First-principles data

Compound, Space group, System, Functional, Electron affinity [eV]
ordered MgBr0.5I1.5, Pm, "atomically thin sheet, 3-layer stack", rVV10, 3.1